DFT results

compound  symmetry  system  functional  remark  result
TiGeO4  P21/c  (001) surface, 9.8 Å film  DFT-PBEsol  -  ionization energy 6.8 eV
HfTi2N3  I4/mmm  (110) surface, 8.7 Å film  DFT (r2SCAN)  doubtful: it includes the strain energy of another functional's geometry  specific surface energy 1.6 J m⁻²
Ge2SiN4  I-42d  In substituting for Si, 1 in 4  LAK  -  total magnetic moment per cell 1 Bohr magnetons; largest single-site spin moment (m_max) 0.092 Bohr magnetons
β-NaS (11-20)  P63/mmc  4.5 Å slab  DFT-PBEsol  -  ionization energy 3.7 eV